According to r2SCAN, the AlB2-type tantalum diboride (10-11) surface [P6/mmm] has a work function of 4.43 eV. Experiment gives TaB2 (P6/mmm) a work function of 4.09 eV (298 K).
At the r²SCAN+rVV10 level, the (0001) surface of Bi3Po4 [R-3m] shows a work function of 4.17 eV.